crystal & symmetry & system & method & result \\
\hline
hcp copper & P6$_3$/mmc, no. 194 & - & EAM (force field) & lowest optical phonon frequency at Γ (imaginary shown as negative) 88.67 cm-1 \\
PbZnSe$_2$ & R-3m, no. 166 & -3.6% biaxial strain in the (0001) plane & SevenNet-l3i5 (machine-learned potential) & lowest optical phonon frequency at Γ (imaginary shown as negative) -65.05 cm-1 \\
Ag3Sn & I4/mmm & - & GGA-PBEsol & lowest optical phonon frequency at Γ (imaginary shown as negative) 88.87 cm-1 \\
Ge$_3$Si & P3m1, no. 156 & +3.6% shear strain between [1-100] and [0001] & PET-OMAD-S (machine-learned potential) & lowest optical phonon frequency at Γ (imaginary shown as negative) 62.86 cm-1 \\
TiSi$_2$O$_6$ & C2, no. 5 & -1% biaxial strain in the (100) plane & GGA-PBEsol & lowest optical phonon frequency at Γ (imaginary shown as negative) 77.80 cm-1; one-third of the trace of the high-frequency dielectric tensor 2.919; n$_∞$ (orientational average) 1.708 \\
SnGeO$_4$ & Cmmm, no. 65 & +1.6% uniaxial strain along [100] & PET-MAD-S 1.6+D3(BJ) (machine-learned potential) & lowest optical phonon frequency at Γ (imaginary shown as negative) 133.5 cm-1 \\
GeSi$_3$O$_8$ & C2, no. 5 & at 8 GPa & SevenNet-l3i5 (machine-learned potential) & lowest optical phonon frequency at Γ (imaginary shown as negative) 83.58 cm-1 \\
1T-PtSe2 & P-3m1 & - & r2SCAN+rVV10 & lowest optical phonon frequency at Γ (imaginary shown as negative) 175.1 cm-1 \\
Cd3ZnSe4 & Cmmm & - & PET-OMat-S (machine-learned potential) & lowest optical phonon frequency at Γ (imaginary shown as negative) -66.59 cm-1 \\
RuCo$_3$Si$_8$ & C2/m, no. 12 & - & PET-OMat-S (machine-learned potential) & lowest optical phonon frequency at Γ (imaginary shown as negative) 44.49 cm-1 \\
AsSbSeTe$_2$ & - & ultrathin sheet & PET-OMat-S (machine-learned potential) & lowest optical phonon frequency at Γ (imaginary shown as negative) 43.10 cm-1 \\
Mg$_2$PCl & R3m, no. 160 & - & MACE-MPA-0 (machine-learned potential) & lowest optical phonon frequency at Γ (imaginary shown as negative) 53.92 cm-1 \\
Sn$_3$Se$_2$Te & I4/mmm, no. 139 & - & GGA-PBE & lowest optical phonon frequency at Γ (imaginary shown as negative) -48.93 cm-1 \\
ZrVN$_2$ & Pmm2, no. 25 & - & PET-OMat-S (machine-learned potential) & lowest optical phonon frequency at Γ (imaginary shown as negative) 222.2 cm-1 \\
NaGdO$_2$ & I4$_1$/amd, no. 141 & +2% biaxial strain in the (001) plane & GGA-PBE & lowest optical phonon frequency at Γ (imaginary shown as negative) 84.21 cm-1 \\
Li$_2$BiNbO$_6$ & R3, no. 146 & - & PET-MAD-S 1.6 (machine-learned potential) & lowest optical phonon frequency at Γ (imaginary shown as negative) 151.7 cm-1 \\